1. a free-standing (001) film of 6 cation layers cut from monoclinic (P21/c) HfO2, at -1.5% biaxial strain, bare: r2SCAN+rVV10 (remark: not checked against measurements; the k-mesh can miss a band edge) E_ea relative to the bulk conduction-band edge (mean of both sides) 3.34 eV
2. a free-standing (110) film of 8 cation layers cut from monoclinic (P21/c) ZrO2, with 1 × (O replaced by 2 Cl) on each face per 39 Å² cell: r2SCAN+rVV10 (remark: not checked against measurements; the k-mesh can miss a band edge) E_ea relative to the bulk conduction-band edge (mean of both sides) 4.65 eV